Calculations on TiRhCoPb (R3m) with r2SCAN meta-GGA (remark: doubtful: it includes the strain energy of another functional's geometry) yield a formation energy from the elements of -0.26 eV/atom.
With HSE06 hybrid DFT, we obtain for Ir2CoPdSi2 (P3m1) (-2% (0001) biaxial strain) a computed bandgap of 0.00 eV.
Calculations on NiAl (P2_13) with PET-OMAD-S (machine-learned potential) yield an aggregate compressional wave velocity V_P of 6.599 km s⁻¹, a polycrystalline transverse sound velocity of 3.640 km s⁻¹ and an elastic Debye temperature θ_D of 527.5 K.
With r2SCAN+rVV10, we obtain for MgNiSn2O6 (R3) an electron effective mass m* of 0.29 m₀.